crystal  space group  case  theory  remark  surface formation energy [J/m2]
rhombohedral SrCa3O4(11-20) surface  R-3m  t_film = 6.9 Å  DFT (PBEsol)  -  1.4
orthorhombic Sc3RuC4(100) surface  Immm  t_film = 6.6 Å  r²SCAN+D3(BJ)-ATM  doubtful: it includes the strain energy of another functional's geometry  2.5